{"formula": "MoF6 on NH/Mo(110) at a precoverage of 10.7 NH/nm²", "case": "A = 1.12 nm²", "xc": "rev-vdW-DF2", "d(F_ads–Mo_surf), shortest [Å]": 2.25, "maximum Mo–F bond distance in the adsorbate [Å]": 2.03}